Calculated properties

At the transition-state theory on RPBE with PBEsol's prefactor level, an isolated Ti adatom at the B-type step (triangular microfacet) on Pd(111) (remark: the same calculation in r2SCAN+rVV10 missed its lab check on barriers; the adatom is metastable, as it's lower once it enters or rearranges the surface; the slab's magnetism may be an artefact; only a scale, as the barrier is under 3 kT) shows a per-path rate constant for adatom hopping on the terrace at 25 °C of 2.2e+11 s⁻¹, a per-path rate constant for adatom hopping on the terrace at 100 °C of 4e+11 s⁻¹, a per-path rate constant for adatom hopping on the terrace at 250 °C of 7.7e+11 s⁻¹ and a per-path rate constant for adatom hopping on the terrace at 400 °C of 1.1e+12 s⁻¹.
According to transition-state theory on PBEsol, an isolated Zn adatom at the B-type step (triangular microfacet) on Rh(111) (remark: the same calculation in r2SCAN+rVV10 missed its lab check on barriers) has a per-path rate constant for adatom hopping on the terrace at 25 °C of 2.4e+10 s⁻¹ and a per-path rate constant for adatom hopping on the terrace at 100 °C of 5.8e+10 s⁻¹.
At the transition-state theory on PBEsol with r2SCAN+rVV10's prefactor level, a single Pt adatom at a square-microfacet (A-type) step on the Au(111) surface (remark: the same calculation in r2SCAN+rVV10 missed its lab check on barriers) shows a per-path rate constant for adatom hopping on the terrace at 25 °C of 2e+09 s⁻¹, a per-path rate constant for adatom hopping on the terrace at 100 °C of 7.6e+09 s⁻¹ and a per-path rate constant for adatom hopping on the terrace at 250 °C of 3.5e+10 s⁻¹.
According to transition-state theory on PBEsol with r2SCAN+rVV10's prefactor, a single Sb adatom at an A step (with a square microfacet) of Ag(111) (remark: the same calculation in r2SCAN+rVV10 missed its lab check on barriers; only a scale, as the barrier is under 3 kT) has a per-path rate constant for adatom hopping on the terrace at 100 °C of 1.5e+11 s⁻¹, a per-path rate constant for adatom hopping on the terrace at 250 °C of 3e+11 s⁻¹ and a per-path rate constant for adatom hopping on the terrace at 400 °C of 4.5e+11 s⁻¹.
At the transition-state theory on PBEsol with r2SCAN+rVV10's prefactor level, a single W adatom at a square-microfacet (A-type) step on the Re(0001) surface (remark: the same calculation in r2SCAN+rVV10 missed its lab check on barriers) shows a per-path rate constant for adatom hopping on the terrace at 25 °C of 5000 s⁻¹, a per-path rate constant for adatom hopping on the terrace at 100 °C of 280000 s⁻¹, a per-path rate constant for adatom hopping on the terrace at 250 °C of 2.8e+07 s⁻¹ and a per-path rate constant for adatom hopping on the terrace at 400 °C of 3.5e+08 s⁻¹.
According to transition-state theory on r2SCAN+rVV10 with PBEsol's prefactor, a single Ir adatom at a B step (with a triangular microfacet) of Pt(111) (remark: this method missed its lab check on barriers; functionals disagree on its spin; the slab's magnetism may be an artefact) has a per-path rate constant for adatom hopping on the terrace at 25 °C of 1.6e+07 s⁻¹, a per-path rate constant for adatom hopping on the terrace at 100 °C of 1.7e+08 s⁻¹, a per-path rate constant for adatom hopping on the terrace at 250 °C of 2.7e+09 s⁻¹ and a per-path rate constant for adatom hopping on the terrace at 400 °C of 1.2e+10 s⁻¹.